DFT results

formula & case & functional & remark & ground-state intrinsic atomic orbital charge q_IAO of In [e] \\
\hline
a-SiO2/a-InGaZnO4 stack (model 2) & In atom (bonded to 6 O at 2.07 to 2.38 Å; 3.4 Å from the defect's centre; 0.1 Å into the amorphous InGaZnO4 from the interface) at an O vacancy with added H and F (charge +2; 0.9 Å into the amorphous InGaZnO4 from the interface) in a stack & HSE06 & one small model of the interface & 1.24 \\
amorphous HfO2 on amorphous In3GaZn2O8 & In atom (bonded to 5 O at 2.05 to 2.34 Å and 1 F at 2.32 Å; bonded to the added F; 3.3 Å into the amorphous In3GaZn2O8 from the interface) at an O vacancy with added F (charge +1; 2.8 Å into the amorphous In3GaZn2O8 from the interface) in a stack & HSE06 & one small model of the interface & 1.21 \\
amorphous HfO2 on amorphous In2O3 & In atom (bonded to 5 O at 2.08 to 2.18 Å; 2.5 Å from the defect's centre; 1.3 Å into the amorphous In2O3 from the interface) at an O vacancy with 2 N in place of 2 O beside it (charge +6; 1.3 Å into the amorphous In2O3 from the interface) in a stack & HSE06 & one small model of the interface; includes a wider rearrangement of the stack; an unsure alignment; atoms move off their sites & 1.23 \\